Computed values

Task: estimate the r²SCAN+rVV10 result for the reaction B(C2H5)3(g) + NH2* → NH(B(C2H5)2)* + C2H6(g) (exchange with a surface group; the two bonds swap partners) at a surface Ga atom on otherwise clean (101̄0)-oriented GaN surface (N-H at a neighbouring site, 1.32 nm² periodic surface cell).
Answer: ZPE correction to the activation barrier, measured from an intermediate -0.14 eV, ΔZPE of the transition state relative to the separated reactants -0.05 eV, ΔE_ZPE of adsorption, prior to reaction 0.09 eV and ZPE contribution to the overall reaction energy, with reactants and products both at infinite separation 0.02 eV

Q: What does r²SCAN+rVV10 give for the reaction Sn-O-H* + InMe3 → Sn-O-InMe2* + CH4 (next cycle's ligand exchange; following O-H* + SnCl4 → O-SnCl3* + HCl and then O-SnCl3* + H2O → O-SnCl2(OH)* + HCl and then O-SnCl2(OH)* + H2O → O-SnCl(OH)2* + HCl and then O-SnCl(OH)2* + H2O → O-Sn(OH)3* + HCl; the grafted Sn is bonded to one O and one OH of the surface) on low-cristobalite SiO₂(101) carrying 4.9 single (Q³) SiOH groups per 100 Å² (1.63 nm² supercell) (remark: the starting surface has a lower form)?
A: The theoretical band gap of the thin slab before the reaction step (surface states included) is 4.95 eV.

Q: What does PBEsol ΔSCF on r²SCAN+rVV10 geometries give for a C atom (in CH3; bonded to 3 H, and to 3 Ta of the surface) of reacted Pt(MeCp)Me3 (split into C8H13Pt (on Ta) and CH3 (on Ta)) on Ta(110) (clean surface) (0.81 nm⁻² coverage) (remark: not checked against measurements; other products may be lower)?
A: The C 1s binding energy plus the adsorbate-free surface's work function, minus the 1s binding energy of C bonded to 3 H and Pt in gas-phase Pt(MeCp)Me3 is -0.41 eV.

Q: What does LAK with a full core hole on r²SCAN geometries give for an O atom (neighbours Ga at 1.84 Å (which has 4 O), Ga at 1.91 Å (5 O), Zn at 2.02 Å (5 O)) in amorphous InGaZnO4 (cooled at 270 K/ps) (defect-free, quenched sample 5, 1 eV broadening, energy scale calibrated to ZnO's measured peak) (remark: such values missed their lab check; a learned potential made the glass)?
A: The leading-edge position of the O K-edge XAS at σ_abs = 0.25 Mb is 532.18 eV, the O K-edge XAS centroid (528–548 eV) is 538.95 eV, the X-ray absorption peak energy Ep (O K edge, 1st of 3 peaks) is 534.3 eV, the O K-edge XAS peak position (peak 2 of 3) is 537.9 eV and the energy of the 3rd of 3 peaks in the O K-edge XAS spectrum is 545.5 eV.

Task: estimate the rev-vdW-DF2 on r²SCAN+rVV10 geometries result for one F atom on free-standing graphene with a four-atom hole (one C and its three neighbours) whose 6 rim atoms each carry one H (at the point of landing).
Answer: total magnetic moment 1 Bohr magnetons

Task: estimate the ωB97M-V/SMD//B3LYP-D4 with 12 explicit outer waters result for the aqueous equilibrium [Ag(C2H3O2)(H2O)2] + C2H3O2⁻ ⇌ [Ag(C2H3O2)2(H2O)]⁻ + H2O (ligand, in any protonation state: acetate) (remark: this method missed its lab check; the method's mean absolute error on like measurements is 2.5 log units).
Answer: log10 K_assoc at T = 25 °C 0.0 and ΔG°_rxn(25 °C) 0.0 kJ mol⁻¹

Task: estimate the binary-encounter-Bethe (BEB) theory on Hartree-Fock orbitals with an ωB97M-V threshold result for gaseous Al(O2CH)3 (name: tris(formato)aluminium) (remark: this method missed its lab check).
Answer: maximum total electron ionization cross section σ_max 14.6 Å²

Q: What does PBEsol ΔSCF on r²SCAN geometries give for K on Al's site in wurtzite AlN (space group P63mc) (charge -2, atom: Al with 5 N at 1.92 to 2.19 Å, 4.6 Å from the defect) (remark: such values missed their lab check, which had only other elements)?
A: The Al 2p core-electron binding energy shift (ΔCEBE) relative to the pristine lattice is -0.61 eV.

Task: estimate the optB88-vdW//rev-vdW-DF2 result for Ir(cod)(Cp)* + O* → Ir(cyclo[CH₂CH₂CHCHCH₂CHCHCH])(Cp)* + OH* on Ir(100) (cod: 1,5-cyclooctadiene) (remark: this method puts whole depositions too far uphill; an adsorbate's ring lies on the surface, and has nearly left its metal).
Answer: ΔEr (each adsorbed species calculated separately) -3.18 eV

Q: What does r²SCAN give for an O atom (neighbours Ga at 1.89 Å (which has 4 O), In at 2.21 Å (4 O), In at 2.30 Å (6 O), In at 2.35 Å (4 O); 2.48 Å from the defect) at an O vacancy holding two H (charge 0; as two H on metals; the missing O was bonded to 1 In and 2 Ga; nearest metals Ga at 2.0 Å, In at 2.1 Å, Ga at 2.5 Å, In at 3.0 Å and Ga at 3.4 Å) in a-InGaZnO (In:Ga:Zn = 2:3:1) (remark: not checked against measurements; a learned potential made the glass; with the core hole its sign may differ)?
A: The O 1s BE shift (initial state only) vs. mean O BE of the defect-free film is 0.30 eV and the O 1s binding energy shift without final-state effects, relative to the same atom in the absence of the defect is -0.42 eV.

Task: estimate the r²SCAN+rVV10 on rev-vdW-DF2 geometries result for an ordered monolayer of the thiol C7H8S (R-SH → RS* + ½ H2, R = benzyl) on bare Pt(111) (3.75 molecules per nm², 1 per cell) (remark: this kind of calculation missed its lab check; such changes were mostly too negative).
Answer: ΔΦ -2.03 eV

Task: estimate the LAK on r²SCAN geometries result for Zn₂SnO₄ (P₄₁₂₂) with Ta at 3.1×10²¹ cm⁻³ on 25% of Sn sites (neutral dopants on a regular lattice, r2SCAN cell of the dopant-free crystal, SOC off) (remark: not checked against measurements).
Answer: shift of the lowest VBM sublevel (doped − undoped) -0.346 eV, spectral weight of the lowest VBM-derived level 20 %, doping-induced shift of the second-lowest VBM-derived level -0.120 eV, VBM spectral weight (second split component from the bottom) 53 %, shift of the third-lowest valence-band-edge sublevel upon doping 0.070 eV and spectral weight of the third-lowest component of the split valence band edge 22 %